DFT results

Crystal & Space group & Case & measured & Theory & Remark & Result \\
\hline
rhombohedral SrZrO$_{2}$ & R3m, no. 160 & - & - & r2SCAN+rVV10 & - & calculated band gap 0.51 eV \\
monoclinic ordered ZnGe$_{0.5}$Si$_{0.5}$N$_{2}$ & Pc, no. 7 & neutral Va$_{\mathrm{Si}}$ defect, 32-atom supercell, elemental reference states & - & PBEsol & - & formation energy 11.44 eV \\
triclinic Mg$_{2}$La$_{12}$InPb & P1, no. 1 & - & - & PBE & - & mean distance from Pb to its 12 nearest neighbours 3.581 Å \\
WMoCuAl5 & P4/mmm & Nb substituting for W, 1 in 4 & - & PBE & - & density of states within about 0.4 eV of the Fermi level 0.209 states/eV per atom \\
rhombohedral BiSbSeTe$_{2}$ & R3m, no. 160 & two-dimensional crystal, thickness 1 layer & - & HSE06@PBE & doubtful & ionization energy 5.25 eV \\
(10-10)-oriented trigonal Zr$_{2}$NbN$_{3}$ surface & P-3m1, no. 164 & 8.3 Å thick film & - & PBEsol & - & surface energy 2.74 J/m² \\
tetragonal La$_{6}$In$_{8}$GaGe & I4/m, no. 87 & - & - & PBEsol & - & volume 27.5 Å³ per atom \\
cubic trigermanium tetranitride & I-43d, no. 220 & - & - & MACE-MPA-0 (machine-learned potential) & - & volume 11.8 Å³ per atom \\
tetragonal Ti$_{2}$CN & P4/mmm, no. 123 & Zr$_{\mathrm{Ti}}$ defect (next to 4 C and 2 N), on 1 of 16 sublattice sites & - & PBE & - & density of states within about 0.4 eV of the Fermi level 0.308 states/eV per atom \\
(11-20)-oriented trigonal CoNiAs$_{2}$ surface & P-3m1, no. 164 & 7.2 Å thick film & - & PBEsol & doubtful: it includes the strain energy of another functional's geometry & surface energy 1.26 J/m² \\
monoclinic germanium(II) telluride & Cm, no. 8 & ε$_{biaxial}$ = -1.6%, strain plane (10-10) & unstrained GeTe (R3m): optical gap = 0.8 eV (crystalline, approximate absorption edge, probably Burstein-shifted above the true gap) & PW91 & - & calculated widest gap near the Fermi level 0.263 eV; calculated gap between filled and empty levels 0.263 eV \\
orthorhombic ordered Sn$_{0.5}$Ge$_{0.5}$Se$_{0.5}$Te$_{0.5}$ & Pmc2$_{1}$, no. 26 & two-dimensional crystal, thickness 1 layer & - & HSE06@PBE & - & calculated band gap 1.15 eV \\